DFT results

Calculations on the aqueous species Ru(HO2)(H2O)5²⁺ (octahedral, doublet, ligand bound by 1 O, protonated at O; ligand, in any protonation state: peroxide) with B3LYP-D4/C-PCM with 12 explicit outer waters yield an average distance from ruthenium to the oxygen donor atoms of the ligand of 1.926 Å, an average ruthenium–water bond length of 2.087 Å, a no. of H-bonds donated to outer H₂O of 10 and a number of H-bonds accepted by the solute from the outer waters of 4.

With B3LYP-D4/C-PCM with 12 explicit outer waters, we obtain for [Ru(HO2)3(H2O)3] in aqueous solution (octahedral, doublet, ligand bound by 3 O, protonated at O ×3; ligand, in any protonation state: peroxide) an average distance from ruthenium to the oxygen donor atoms of the ligand of 1.977 Å, an average ruthenium–water bond length of 2.135 Å, a no. of H-bonds donated to outer H₂O of 6 and a number of H-bonds accepted by the solute from the outer waters of 8.